* AlPS3Se (P1, no. 1), Br on the S site (Br_S) (site 2 of 3), site fraction 1/18: r2SCAN+D3(BJ)-ATM (remark: doubtful: it includes the strain energy of another functional's geometry) substitution energy 0.64 eV
* MgTi5N6 (C2/m, no. 12), (010) surface, 13.4 Å slab: HSE12s density of states within about 0.2 eV of the Fermi level 0.285 states/eV per atom